First-principles data

When interstitial Ga in rock-salt CdS (Fm-3m) is calculated with r²SCAN, the excess volume of the cell with one added Ga atom over the pristine cell is 35.3 Å3 and the change in the cell's net magnetic moment due to a single gallium interstitial is 0.00 Bohr magnetons.
When a gallium interstitial (Ga_i) in tetragonal Ga2 Si1 Te1 (#122) is calculated with r2SCAN+rVV10, the excess volume of the cell with one added Ga atom over the pristine cell is 22.4 Å3 and the change in the cell's net magnetic moment due to a single gallium interstitial is 0.00 Bohr magnetons.